Calculated properties

## trigonal Ni-Al compound Ni2Al3 (space group P-3m1, No. 164), stoichiometric composition
PBEsol + transition-state theory with r²SCAN vibrations results
remark: the same calculation in r2SCAN missed its lab check on diffusion in compounds; leaves out a mechanism that could be faster; a lower path may exist
in-plane (basal) diffusion activation energy Q of Al at 300 °C (net atomic transport, not tracer): 3.21 eV
lg(D_⊥c/(cm²/s)) of Al, net-transport non-tracer diffusivity, T = 100 °C: -45.1
lg(D_⊥c/(cm²/s)) of Al, net-transport non-tracer diffusivity, T = 300 °C: -29.9
lg(D_⊥c/(cm²/s)) of Al, net-transport non-tracer diffusivity, T = 400 °C: -25.7

## single cesium adatom on suspended monolayer ZrS2 (1T polytype) without defects
r²SCAN+rVV10 results
remark: not checked against measurements; may not be converged
through-plane migration barrier across the sheet from the landing site: 7.85 eV

## OH-terminated amorphous Al2O3 (7.2 OH nm⁻²), reaction [C6H5N]H* + HfCl4 → [C6H5N]HfCl3* + HCl at a full inhibitor layer of aniline (bound by aniline + OH* → C6H6N* + H2O; 4.5 per nm²), less one molecule per cell,, 1.11 nm² supercell, gas pressure 10 Pa
transition-state theory on ωB97M-V//r²SCAN+rVV10 results
remark: not checked against measurements; one patch of a glass that a learned potential made; the slab has a lower form; with estimated vibrations
log10[k(250 °C)/s⁻¹] for the adsorbed precursor state reacting: -4.1

## adsorbate-free Mo (110) facet, surface Mo atom (bonded to 10 Mo, and to 2 C of the adsorbate; 0.1 Å above the adsorbate-free surface's top heavy atom) beside reacted PhSH (split into C6H5S (on Mo) and H (on Mo)), coverage 0.89 × 10¹⁴ cm⁻²
PBEsol ΔSCF on r²SCAN+rVV10 geometries results
remark: its lab check passed, but had no case like this; other products may be lower
E_B(Mo 3d5/2) (E_F = 0, calibrated to one experimental line): 227.80 eV
Mo 3d5/2 CLS relative to the substrate component: -0.10 eV

## GaAs(110), with one OH on each top Ga and one H on each top As, reaction O-H* + SiMe3(NMe2) → O-SiMe3* + HNMe2 (first ligand exchange), 1.35 nm² cell
HSE06-D3(BJ)//r²SCAN+rVV10 results
remark: r2SCAN+rVV10 missed its lab check on barriers
ΔE‡ (from the adsorbed state): 0.83 eV
transition-state energy relative to the separated reactants: 0.05 eV
activation energy of the reverse reaction starting from the adsorbed products: 1.57 eV
effective energy barrier including the desorption step (largest climb from any state to any later state): 0.83 eV

## interstitial O in amorphous InGaZnO4 (cooled at 3 K/ps), Fermi level at the conduction band minimum, against ½O2
HISS results
remark: a learned potential made the glass; not checked against measurements, and a related check on crystals missed
σ(E_f) over sites, q = 0: 0.25 eV
σ(E_f) over sites, q = -2: 0.33 eV

## surface reaction CH2CH(CH2)O* + O* ⟶ CH2CH(CH)O* + OH* on the Rh(211) slab
RPBE//rev-vdW-DF2 results
E_TS − E_IS, with the reactants adsorbed separately as the initial state: 1.35 eV

## interstitial Mg in densified vitreous SiO2, net charge +2, Fermi energy at midgap, cell average over ground-state sites
HSE06 on r²SCAN geometries results
remark: not checked against measurements; the glass is a bond-switching model
formation energy with μ_Mg set to the energy of an isolated Mg atom: -2.43 eV

## amorphous HfO2 with 6.7 OH per nm², reaction O-H* + HfCp(NMe2)3 → O-Hf(C5H5)(NMe2)2* + HNMe2 (HfCp(NMe2)3 = (cyclopentadienyl)tris(dimethylamido)hafnium) at a full inhibitor layer of pyrrole (bound by pyrrole + OH* → C4H4N* + H2O; 3.3 per nm²), 1.19 nm² cell
optB88-vdW//r²SCAN+rVV10 results
remark: not checked against measurements; a surface atom is drawn up, over an unknown barrier; one patch of a glass that a learned potential made; other bonds change too
reaction energy to the adsorbed products, relative to the separated reactants: -0.49 eV
reaction energy to the fully separated products, referenced to the separated reactants: -0.43 eV

## zinc-blende SiC (3C, F-43m) containing 7.6×10²⁰ N atoms/cm³ in place of 1.56% of the C atoms, periodically repeated neutral dopants, lattice constants fixed at the undoped r2SCAN values, no SOC
TASK on r²SCAN geometries results
remark: not checked against measurements
calculated bandgap of the undoped material: 1.990 eV

## adsorbed SiFI3 on Si-terminated tetragonal WSi2(112)
r²SCAN+rVV10//rev-vdW-DF2 results
remark: the same calculation in rev-vdW-DF2 missed its lab check on binding energies
harmonic ΔG_ads at 200 °C, 10 Pa: 0.58 eV
harmonic ΔG_ads at 300 °C, 10 Pa: 0.84 eV
harmonic ΔG_ads at 400 °C, 10 Pa: 1.11 eV

## the reaction Me-amd* → CH3NC(CH2)NCH3* + H* on Si-terminated MnP-type RhSi(011) (axes b < a < c), Me-amd: N,N'-dimethylacetamidinate
rev-vdW-DF2 results
remark: not checked against measurements
ΔE of reaction with adsorbates at infinite separation: 0.67 eV

## an O vacancy near the interface of SiO2 on GaN(1-100), 4.3 Å into the amorphous SiO2 from interface 2, at a site bonded to 2 Si
HSE results
remark: one site in one model; a metastable level; this method missed its lab check; includes rebonding
mass-weighted displacement ΔQ between charge states +1 and 0: 13.1 amu^½ Å

## organosilicate glass (SiCOH) with CH3/Si = 2/3 (Si27C18O45H54 model), one CO2 molecule
rev-vdW-DF2 on r²SCAN+rVV10 geometries results
remark: not checked against measurements; the glass is a bond-switching model
ΔE_sol (free gas → lowest-energy site, negative if exothermic, median over 5 cells): -0.28 eV

## gaseous BF2Cl, name: chlorodifluoroborane
ωB97X-D3(BJ) results
q_Hirshfeld(B): 0.34 e
net charge on each F atom from Hirshfeld population analysis: -0.14 e
q_Hirshfeld(Cl): -0.06 e

## Ruddlesden-Popper phase Ca3Hf2O7, (001) film at 0% biaxial strain, space group Cmc21, the ideal Ruddlesden-Popper cell's axes a ≤ b
GGA-PBEsol results
remark: the same calculation in PBEsol on the r2SCAN+rVV10 structure missed its lab check
ion-clamped dielectric constant in the a direction: 4.22
b-axis optical permittivity: 4.22
electronic (ion-clamped) permittivity along c: 4.14

## cubic MgO (magnesium oxide) (space group Fm-3m, No. 225), native O interstitial (O_{i}), charge +1, spin 1/2, about C2h symmetry, nucleus: Mg with 6 O at 1.97 to 2.12 Å, 2.12 Å from the atom with the most spin, mean of 2 alike
DD-PBE0 on HSE06 geometries results
²⁵Mg NQCC: 2.77 MHz
site spin magnetisation (Voronoi-cell integration): 0.001 electrons

## gas-phase reaction Mo(cyclo[CH2CHCHCHCHCHCH])(CO)2 + Si(NH2)4 → MoH(cyclo[CH2CHCHCHCHCHCH])(NHSi(NH2)3)(CO)2, second reactant: a molecular model of an amino group; surface modeled: silicon nitride
ωB97X-D3(BJ) results
H–N distance in the product (broken bond): 3.56 Å
Mayer bond order of the broken H-N bond in the product: 0.00
length of the newly formed Mo–H bond in the product: 1.69 Å
MBO of the newly formed Mo–H bond in the product: 0.80
length of the newly formed Mo–N bond in the product: 2.13 Å
MBO of the newly formed Mo–N bond in the product: 0.76

## dissociation of SnH2(C2H4) into SnH(C2H4) and H in the gas phase
B2GP-PLYP-D3(BJ)//ωB97X-D3(BJ) results
remark: not checked against measurements
BDE at 0 K: 2.51 eV

## bare (110) face of tungsten, reaction HfCl4 → HfCl3* + Cl* at a full inhibitor layer of diethyl disulfide (bound by Et2S2 → 2 C2H5S*; 2.7 per nm²), 1.48 nm² supercell, gas pressure 10 Pa
transition-state theory on optB88-vdW//r²SCAN+rVV10 results
remark: not checked against measurements; from a constrained structure, not a true saddle; the inhibitors move aside, over an unknown barrier; the top may be a constrained point on the way into the layer; with estimated vibrations
log10[k(250 °C)/s⁻¹] for the adsorbed precursor state reacting: 7.9

## bare Cu(111), C atom (in C2H6N; bonded to 3 H and N; one of 2 alike) of the adsorbed product of the step SiMe3* → SiMe2* + Me* (earlier: SiMe3(NMe2) dissociates at its bond to NMe2), coverage 1.14 per nm²
r²SCAN ΔSCF on r²SCAN+rVV10 geometries results
remark: not checked against measurements; the product may have lower forms
shift in carbon 1s binding energy, after adding the work function of the surface without adsorbate, from that of C bonded to 3 H and one N in N,N-dimethyltrimethylsilylamine vapour: -1.25 eV
initial-state C 1s binding-energy shift vs. C bound to 3 H and N in gas-phase (dimethylamino)trimethylsilane, after adding the adsorbate-free substrate's work function: 1.21 eV
screening part of the carbon 1s core-level shift measured from C with 3 H and one N as bonded neighbours in SiMe3(NMe2) vapour (aligned to the vacuum level by adding the adsorbate-free work function): -2.46 eV

## adsorbate-free Ir (111) facet, O atom (bonded to C, and to Ir of the surface) of intact adsorbed CF3COOH, coverage 0.98 × 10¹⁴ cm⁻²
PBEsol ΔSCF on r²SCAN+rVV10 geometries results
remark: not checked against measurements
O 1s core-level shift (CLS) from O bound to C in gas-phase CF3COOH after conversion to the vacuum scale by adding the adsorbate-free surface's work function: -3.36 eV

## the aqueous cleavage of the B-F bond of [B(OH)2F-F]⁻ by acid hydrolysis with H3O⁺, 3 further explicit waters, etchant at 1 mol/L, dissociative path
B3LYP-D4/C-PCM results
remark: this method missed its lab check
Gibbs free energy at 25 °C of the upper point relative to the lower point (points taken from the ωB97M-V barrier): 42.4 kJ/mol

## amorphous Si3N4 with 4.3 NH2 and 4.3 NH per nm², Mo atom (in C6MoO6; bonded to 6 C) of reacted Mo(CO)6 (turned into C6H2MoNO6 (with NH2 from the slab, on Si)), coverage 0.86 per nm²
PBEsol ΔSCF on r²SCAN+rVV10 geometries results
remark: its lab check passed, but had no case like this; one small patch, and a learned potential made the glass; the surface is metastable, as it has a lower form; its calibration, in a metal, may not carry over; other products may be lower; less sure for a transition metal in a compound
binding energy E_b of the molybdenum 3d5/2 level with respect to the vacuum level of the surface without adsorbates (calibrated to one measured line): 232.00 eV